Simulation summary

| crystal | symmetry | case | method | ionization potential [eV] |
|---|---|---|---|---|
| ordered Ga₀.₇₅Al₀.₂₅As | #8 | (010) face, 8.2 Å thick | AM05 | 4.96 |